We ran r2SCAN+rVV10 on rev-vdW-DF2 geometries on an ordered monolayer of the carboxylic acid C7H5F9O2 (R-COOH → RCOO* + ½ H2, R = 1H,1H,2H,2H-perfluorohexyl) on bare Ir(111) (2.62 molecules per nm², 1 per cell) (remark: not checked against measurements; a thicker slab probably binds a little more strongly) and found that its reaction energy per molecule relative to the uncoated surface and gas-phase molecules (negative = favorable) is -1.42 eV.

When the reaction SiH3* → SiH2* + H* (decomposition of an adsorbed fragment; the group's H moves to a surface As atom that is three or more bonds from its site, and its Si atom bonds to a surface Ga atom that is two bonds from its site) at a threefold atom at the trench's edge and the dimer atom that it bears (Ga-SiH3 and As-H) on otherwise adsorbate-free β2(2×4) GaAs(001) (2.55 nm² cell) is calculated with r2SCAN+rVV10, the zero-point correction to the activation barrier is -0.10 eV and the zero-point correction to ΔE_rxn is 0.00 eV.

When the aqueous cleavage of the Si-N bond of Si(NHSiH3)2F-NHSiH3 (a cluster model of silicon nitride) by HF with H3O⁺ (3 further explicit waters, etchant at 1 mol/L, its parts already together, associative path) is calculated with ωB97M-V/SMD//B3LYP-D4 (remark: this method missed its lab check; in ωB97M-V/SMD it lies below a neighboring minimum, so is no barrier from that side), the G_rel of the 2nd TS (H transfer, 25 °C, reference: reactants at infinite separation) is -16.0 kJ/mol.

We ran DD-PBE0 on HSE06 geometries on the complex formed by substitutional nitrogen on the oxygen site and substitutional chlorine on the oxygen site (N(O)–Cl(O)) in monoclinic ZrO₂ (charge -1, spin 1/2, on the O site with 4 Zr at a mean 2.21 Å and the O site with 3 Zr at a mean 2.09 Å, about C1 symmetry) and found that its total net spin on chlorine atoms is 0.01 electrons, its total net spin on nitrogen atoms is 0.00 electrons, its total net spin on oxygen atoms is 0.28 electrons and its total net spin on zirconium atoms is 0.70 electrons.

We ran HSE06 on r2SCAN geometries on P-site-doped BP (F-43m) with 6.7×10²⁰ Si atoms per cm³ (1.56% of that sublattice) (periodic array of neutral dopants, at the undoped r2SCAN lattice, no spin-orbit coupling) (remark: not checked against measurements) and found that its number of mobile holes per impurity atom is 1 and its calculated intrinsic band gap of the host material is 1.963 eV.

When a surface Si atom (bonded to Si and 4 Ti, and to Hf of the adsorbate; level with the adsorbate-free surface's top heavy atom; one of 2 alike) beside reacted HfCp(NMe2)3 (split into C6H18HfN3 (on Si and Ti) and C5H5 (on Ti)) on pristine (001) facet of C54-type TiSi₂ (coverage 0.64 per nm²) is calculated with RPBE ΔSCF on r2SCAN+rVV10 geometries (remark: its lab check passed, but had no case like this; the thin slab distorts; the surface is metastable, as it has a lower form; other products may be lower), the Si 2p3/2 core-level binding energy relative to E_F (calibrated against one experimental peak) is 98.86 eV and the ΔE_B(Si 2p3/2) relative to the substrate line is -0.22 eV.

When the complex formed by a zinc-on-gallium antisite defect and substitutional tungsten on the indium site (Zn(Ga)–W(In)) in monoclinic InGaZnO₄ (P2/m) (with its cations ordered, on the In site with 6 O neighbours at a mean 2.19 Å, net spin 0 μB at charge +2 and 1 μB at charge +1) is calculated with DFT-HSE06 (remark: from an extrapolated curve; such values missed their lab check), the reorganization energy in charge state +1, from the optimized geometry of charge state +2 is 1.16 eV and the S (q = +1, from the q = +2 geometry) is 57.

We ran PBEsol on r2SCAN geometries on substitutional hafnium on the aluminum site (Hf(Al)) in hexagonal Ti₂AlC (P6₃/mmc) (remark: not checked against measurements) and found that its solution energy of Hf relative to bulk Hf and bulk Al is 1.29 eV.

When the 12 In atoms in amorphous In-Ga-Zn-O (In:Ga:Zn = 1:1:4) (defect-free, quenched sample 6) is calculated with DFT-r2SCAN (remark: not checked against measurements; a learned potential made the glass), the initial-state σ(ΔE_B) of In 1s across atoms is 0.23 eV, the most negative In 1s core-level binding-energy shift from the average (initial-state approximation) is -0.49 eV and the maximum initial-state In 1s binding-energy shift relative to the mean over these atoms is 0.35 eV.

We ran HSE06 on r2SCAN+rVV10 geometries on w-Al₀.₇₅Sc₀.₂₅N with 6.25% O on the anion sublattice and 2.08% compensating vacancies on the cation sublattice ((0001) film at -2% biaxial strain, one quasi-random Al35Sc12N45O3 cell, lowest unconstrained path found for polarization reversal in 48 formula units) (remark: not checked against measurements) and found that its ferroelectric switching energy barrier is 72.1 meV per formula unit.

We ran HSE06 ΔSCF on an O atom (bonded to 3 Si at 1.82 to 1.84 Å; 0.3 Å from the defect's centre; 2.5 Å into the 4H-SiC from the interface) at a C vacancy (charge +1; spin moment 1 μB; 2.2 Å into the 4H-SiC from the interface) in a stack of SiO2 on 4H-SiC(11-20) (remark: atoms' shifts narrowly missed their lab check; one small model of the interface; the mean of any spin-split line; atoms move off their sites; includes this model's interface dipole) and found that its O 1s chemical shift from the average binding energy in the bulk-like region of the amorphous SiO₂ in the absence of the defect is 1.32 eV.

When the reaction N2H4* → 2 NH2* on Rh(111) precovered with 2.5 Me-amd per nm² (1.57 nm² cell, Me-amd: N,N'-dimethylacetamidinate) is calculated with rev-vdW-DF2 (remark: not checked against measurements), the reaction energy relative to isolated adsorbed species, without coadsorbate interactions is -1.30 eV.